Computed values

formula  symmetry  system  functional  remark  result
willemite-II Si3N4  I-43d  C substituting for N, 1 in 16  PBE0@PBE  -  calculated E_gap (HOMO-LUMO) 2.977 eV; largest atomic spin magnetic moment 0.222 μ_B
Ca₃Ag₃P₂Bi  P3, No. 143  Ge atom occupying a P lattice site (Ge_P) (next to 3 Ag and 6 Ca), substitution level 1/6  revPBE  -  calculated E_gap (HOMO-LUMO) 0.000 eV
Al₂GaSb₂As  P3m1, No. 156  Te atom occupying a Sb lattice site (Te_Sb) (next to 1 Al and 3 Ga), substitution level 1/8  RPBE+D3  -  calculated E_gap (HOMO-LUMO) 0.000 eV
SnSi₃Ge₄  P4̄3m, No. 215  neutral Ge vacancy (V_Ge), periodic cell with 32 atoms  TPSS  -  calculated E_gap (HOMO-LUMO) 0.000 eV
CdGa4As4Se  Cm  Zn substituting for Ga (site 2 of 4), 1 in 12  SCAN  -  calculated E_gap (HOMO-LUMO) 0.000 eV
1T-tin(IV) selenide  -  neutral antisite Sn on the Se sublattice (Sn_Se), periodic cell with 27 atoms  r2SCAN+rVV10  -  calculated E_gap (HOMO-LUMO) 0.000 eV
InAl2Sb2As  P3m1  neutral Sb vacancy (next to 3 Al and 1 In), 24-atom cell  DFT-PBEsol  doubtful: the moment doesn't fit the electron count, so bands are partly filled on this k-mesh  calculated E_gap (HOMO-LUMO) 0.000 eV
Co₂NbSbS₂  Pmn2₁, No. 31  neutral Sb vacancy (V_Sb), periodic cell with 24 atoms  DFT-PBEsol  -  calculated E_gap (HOMO-LUMO) 0.000 eV
wurtzite aluminium phosphide  -  neutral P vacancy (V_P), periodic cell with 36 atoms  DFT-r2SCAN  -  calculated E_gap (HOMO-LUMO) 0.000 eV
MoW₃S₈  Pmm2, No. 25  neutral W vacancy (V_W) (site 2 of 3), periodic cell with 24 atoms  GFN1-xTB (tight binding)  -  calculated E_gap (HOMO-LUMO) 0.022 eV
SnGe3  P-6m2  -  DFT-r2SCAN  -  calculated E_gap (HOMO-LUMO) 0.000 eV
Ba2H6CoO6  P21/c  neutral H vacancy (site 1 of 3), 30-atom cell  DFT-HSE06  -  calculated E_gap (HOMO-LUMO) 2.992 eV; net magnetic moment of the simulation cell (spin only) 5 μ_B; largest atomic spin magnetic moment 2.603 μ_B
GeSiO₄  Cmmm, No. 65  N atom occupying an O lattice site (N_O) (next to 1 Ge and 2 Si), 25% N doping, +2% biaxial strain in the (001) plane ({001} in the parent tetragonal cell)  DFT-r2SCAN  -  calculated E_gap (HOMO-LUMO) 1.355 eV
Si₂GeSn  Pmm2, No. 25  vanadium atom occupying a Si lattice site (next to 2 Si and 2 Sn), doped at 1 in 16, biaxially strained by -2.4% in the (001) plane (tetragonal {001})  DFT-PBE  doubtful: the moment doesn't fit the electron count, so bands are partly filled on this k-mesh  calculated E_gap (HOMO-LUMO) 0.000 eV
Mo₃WSe₄Te₄  P3m1, No. 156  neutral W self-interstitial (Wᵢ), periodic cell with 36 atoms  DFT (LDA)  -  calculated E_gap (HOMO-LUMO) 0.000 eV
GaIn₂As₂Sb  P3m1, No. 156  neutral antisite Sb on the As sublattice (Sb_As) (site 2 of 4), periodic cell with 36 atoms  DFT (LDA)  -  calculated E_gap (HOMO-LUMO) 0.000 eV